With transition-state theory on rev-vdW-DF2//r²SCAN+rVV10, we obtain for the reaction O-H* + RuO4 → O-RuO3(OH)* at a full inhibitor layer of 1,3-dimethylimidazol-2-ylidene (bound by IMe + H* → C5H9N2*; 0.7 per nm²) on OH-terminated amorphous SiO₂ (4.1 OH nm⁻²) (supercell area 1.45 nm², p_gas = 10 Pa) (remark: not checked against measurements; one patch of a glass that a learned potential made; the product can fall back, so it assumes a further step that takes 1 s; the slab has a lower form; with estimated vibrations) a log10(net TOF / s⁻¹) at 150 °C, without competing reactions of -20.0, a log10(net TOF / s⁻¹) at 250 °C, without competing reactions of -18.5 and a log10(net TOF / s⁻¹) at 350 °C, without competing reactions of -17.5.